## FeSi-type OsSi [P213]
GGA-PBE results
conduction-band effective mass: 1.73 m_e

## Ba2ZrPbO6 [Fm-3m]
GGA-PBEsol results
conduction-band effective mass: 0.37 m_e

## ordered Mg0.5Zn0.5O [P-4m2, tetragonal], +2.4% (001) biaxial strain
GLLB-SC results
conduction-band effective mass: 0.34 m_e

## FeO6Sc2Ti [Amm2, orthorhombic]
GGA-PBE results
conduction-band effective mass: 2.14 m_e

## MgO6Ta2 [P4_2/mnm, tetragonal], at a pressure of 12 GPa
GLLB-SC results
conduction-band effective mass: 2.13 m_e

## ordered Cd0.5Zn0.5SnO3 [R3, rhombohedral]
GGA-PBEsol results
conduction-band effective mass: 0.17 m_e

## ordered Hf0.25Zr0.75S2 [Amm2, orthorhombic]
GGA-PBEsol results
conduction-band effective mass: 0.16 m_e

## MgSc2SnO6 [Imm2]
GGA-PBE results
conduction-band effective mass: 0.42 m_e

## ordered Sn0.25Ge0.125Si0.625 [P-42m, tetragonal]
r2SCAN meta-GGA results
conduction-band effective mass: 0.14 m_e

## Y2GeSiO7 [Cm], +1% biaxial strain in the (010) plane, other dimensions held
r2SCAN meta-GGA results
conduction-band effective mass: 0.48 m_e

## InO6Sc2Y [R3, rhombohedral]
r2SCAN meta-GGA results
conduction-band effective mass: 0.53 m_e

## O6SnSr2Ti [P4/m, tetragonal], (110) in-plane biaxial strain of -2.25%, no out-of-plane cell relaxation
rev-vdW-DF2 results
conduction-band effective mass: 0.46 m_e

## AlB3N2P2 [Pmm2, orthorhombic]
rev-vdW-DF2 results
conduction-band effective mass: 0.52 m_e

## AlO3Y [R3m, rhombohedral]
r2SCAN meta-GGA results
conduction-band effective mass: 0.55 m_e

## Pb2Mg3S4Se [Imm2]
GGA-PBEsol results
conduction-band effective mass: 1.05 m_e

## ordered Al0.5Ga0.5P0.75As0.25 [Pm, monoclinic], +1.6% strain along the [100] axis, no transverse cell relaxation
GGA-PBEsol results
conduction-band effective mass: 0.25 m_e